the study of a defect (r2SCAN, against HSE06's band edges) predicts that H in an interstitial position (H_i) in Zr2ON2 (C2/m) has a ΔEf of the defect at midgap under optimal growth conditions for its formation of 0.55 eV.

the study of a defect (r2SCAN, against HSE06's band edges, with one trapped carrier's self-interaction removed) gives substitutional Na on the Zn site (Na_Zn) in InZn2LiSe4 (Pmn21) a ΔEf of the defect at midgap under optimal growth conditions for its formation of 0.48 eV.

the study of a defect (r2SCAN, against HSE06's band edges, with one trapped carrier's self-interaction removed) gives substitutional Na on the Sr site (Na_Sr) in TaIrSr2O6 (P21/c) a ΔEf of the defect at midgap under optimal growth conditions for its formation of -0.61 eV.

the study of a defect (r2SCAN, against HSE06's band edges) predicts that interstitial H in HgZn3Te4 (I-42m) has a ΔEf of the defect at midgap under optimal growth conditions for its formation of 1.81 eV.

the study of a defect (r2SCAN, against HSE06's band edges, with one trapped carrier's self-interaction removed) gives substitutional Na on the Sr site (Na_Sr) in Ti3PtSr4O12 (P4/mnc) a ΔEf of the defect at midgap under optimal growth conditions for its formation of 0.83 eV.

the study of a defect (r2SCAN, against HSE06's band edges) gives H in an interstitial position (H_i) in BeZnTe2 (Pmc21) a ΔEf of the defect at midgap under optimal growth conditions for its formation of 1.45 eV.

the study of a defect (r2SCAN, against HSE06's band edges) predicts that substitutional P on the S site (P_S) in ZnCuLiSiS4 (P-421m) has a ΔEf of the defect at midgap under optimal growth conditions for its formation of 1.11 eV.

the study of a defect (r2SCAN+rVV10, against HSE06's band edges, with one trapped carrier's self-interaction removed) predicts that P on S's site in CdBeS2 (Pna21) has a ΔEf of the defect at midgap under optimal growth conditions for its formation of 1.06 eV.

the study of a defect (r2SCAN, against HSE06's band edges, with one trapped carrier's self-interaction removed) predicts that H in an interstitial position (H_i) in Sn2Ba3Te6 (R-3c) has a ΔEf of the defect at midgap under optimal growth conditions for its formation of 1.32 eV.

the study of a defect (r2SCAN, against HSE06's band edges) gives substitutional Cd on the Ag site (Cd_Ag) in AgHF2 (P4/mbm) a ΔEf of the defect at midgap under optimal growth conditions for its formation of 0.49 eV.

the study of a defect (r2SCAN, against HSE06's band edges) predicts that substitutional N on the O site (N_O) in NbLiO2 (P63/mmc) has a ΔEf of the defect at midgap under optimal growth conditions for its formation of -0.05 eV.

the study of a defect (r2SCAN, against HSE06's band edges, with one trapped carrier's self-interaction removed) gives substitutional Ca on the Na site (Ca_Na) in AlNa2F5 (Cmcm) a ΔEf of the defect at midgap under optimal growth conditions for its formation of -1.46 eV.